compound	symmetry	system	functional	remark	ΔΦ relative to the clean surface [eV]
Cu	Fm-3m	Zn impurity on the (111) surface, Zn adatom at an hcp hollow site on the terrace, unreconstructed vicinal (557) surface, A-type steps, terrace width 12.4 Å, one Zn per 7.6 Å of step length	PBEsol	converged only to about 0.04 eV	-0.31
Ir	Fm-3m	Cl adatom on the (111) surface, Cl adsorbed at the close-packed B step (triangular microfacet) of unreconstructed stepped (332) with 12.5 Å wide terraces, coordinated to 2 edge Ir, one adsorbate every 8.1 Å along the step	PBEsol	converged only to about 0.04 eV	0.02
Pt	Fm-3m	Fe impurity on the (111) surface, Fe adatom in a terrace hcp hollow of the unreconstructed stepped (332) surface, 12.8 Å terraces separated by close-packed B steps with triangular microfacets, one adatom per 8.3 Å of step	PBEsol	converged only to about 0.04 eV	-0.66
Al	Fm-3m	F adatom on the (111) surface, surface: vicinal (332) (unreconstructed), step: B (close-packed, triangular microfacet), terrace width: 13.1 Å, coverage: 1 F/8.5 Å of step, adsorption site: mid-terrace, coordination: 2 Al_terrace	PBEsol	converged only to about 0.04 eV	0.03